{"formula": "NbS2IBr", "sg": "P-1", "xc": "r²SCAN+rVV10", "formation energy [eV per atom]": -0.89}